Simulation summary

## β-Si3N4(0001) with 6.0 Si-H and 6.0 NH per nm², surface Si atom (bonded to 3 N, and to O of the adsorbate; 0.1 Å below the adsorbate-free surface's top heavy atom) beside reacted O3 (split into OH (with H from the slab, on Si), O (on Si) and O (on N)), adsorbed at a surface density of 0.67 × 10¹⁴ per cm²
PBEsol ΔSCF on r2SCAN+rVV10 geometries results
remark: its lab check passed, but had no case like this; other products may be lower
E_B(Si 2p3/2) (adsorbate-free surface E_vac = 0, calibrated to one experimental line): 105.94 eV
Si 2p3/2 BE shift from the substrate signal: 0.44 eV

## 2H-AlN, hafnium on the aluminum site complexed with titanium on the aluminum site, charge 0, spin 1, about C1 symmetry, nucleus: Hf with 4 N at 2.02 to 2.09 Å, part of the defect, 2.91 Å from the atom with the most spin
DD-PBE0 on HSE06 geometries results
remark: hardly checked against measurements for such a metal; the isotropic part lacks core polarization
A_iso(¹⁷⁷Hf): 22.1 MHz
¹⁷⁷Hf anisotropic hyperfine parameter b (A∥ = a + 2b): 11.1 MHz

## cyclo[C(CH₂O)CHCHCHCH]_ad + O_ad → cyclo[C(CHO)CHCHCHCH]_ad + OH_ad on the (111) surface of Pt
optB88-vdW//rev-vdW-DF2 results
remark: the same calculation in rev-vdW-DF2 missed its lab check
energy barrier measured from the isolated adsorbed reactants: 1.20 eV

## reduced-density amorphous InGaZnO₄ (ρ = 5.24 g cm⁻³), O atom (neighbours Ga at 1.83 Å (which has 4 O), Zn at 1.88 Å (2 O), In at 2.14 Å (5 O); 2.95 Å from the defect) at an O vacancy holding one H (charge 0; as H on metal; the missing O was bonded to 2 In, 1 Ga and 1 Zn; nearest metals Zn at 1.7 Å, Ga at 1.9 Å, In at 2.3 Å, In at 2.6 Å and In at 3.9 Å)
HSE06 on r2SCAN geometries results
remark: a learned potential made the glass; this form is never the stable one in HSE06
s-projected atomic spin population (PAW sphere): 0.001 electrons
p component of the local spin magnetization in the PAW sphere: 0.027 electrons

## aminated monoclinic HfO2(001), with 3.8 bridging NH2 and 3.8 bridging OH per nm², then modified (added HCl: 1.9 per nm²), recoil ejection of HfCl from the surface, kick along the outward normal to the group HfCl as a whole with ligands that it shared with its neighbours, which has 6 Hf-O and 1 Cl-Hf bonds to the surface and whose Hf lies 3.18 Å below the highest atom, 1.06 nm² cell at 0 K, one trajectory after a recoil of 25.11 eV, the departing fragment being the kicked atoms with any ligands that hung on them, less any that have broken away
r2SCAN molecular dynamics results
remark: may be off, as the trajectory didn't conserve energy well
restoring force on the departing fragment at 104.8 fs: 4.79 eV/Å
restoring force on the departing fragment at 133.3 fs: 2.26 eV/Å
restoring force on the departing fragment at 167.43 fs: 1.30 eV/Å
restoring force on the departing fragment at 204.72 fs: 3.77 eV/Å
restoring force on the departing fragment at 255.43 fs: -0.26 eV/Å
restoring force on the departing fragment at 309.36 fs: -1.38 eV/Å

## rock-salt BaO supercell with 2 of its 16 Ba atoms replaced by Ca, one quasi-random cell, stress-free, space group Fmmm
DD-PBE0 on r2SCAN+rVV10 geometries results
remark: not checked against measurements; its symmetry isn't settled
calculated band-gap energy: 3.9 eV

## monoclinic ZrO2 (P21/c), Be on Zr's site, charge -1, spin 1/2, about C1 symmetry
DD-PBE0 on HSE06 geometries results
remark: this charge is never the stable one
N↑ − N↓ summed over all Be atoms: 0.00 electrons
N↑ − N↓ summed over all O atoms: 1.03 electrons
N↑ − N↓ summed over all Zr atoms: -0.03 electrons

## gas-phase dissociation YH(tBu)2 → YH(tBu) + tBu
r2SCAN-D4//ωB97X-D3(BJ) results
remark: not checked against measurements
bond strength (BDE, 0 K): 2.24 eV